DFT results

With ωB97X-D3(BJ), we obtain for gaseous N2F4⁺ (doublet, cation of: tetrafluorohydrazine) a r(N–F) of 1.288 Å and a r(N-N) of 1.945 Å.